Calculated properties

Calculations on AgScZrSe4 in Imma, no. 74 with r²SCAN+rVV10 yield a constant-volume specific heat (Cv, 298 K) of 0.297 J/(g K).
Calculations on BaB2S4 in P2_1/c, no. 14 with r2SCAN meta-GGA yield a constant-volume specific heat (Cv, 298 K) of 0.470 J/(g K).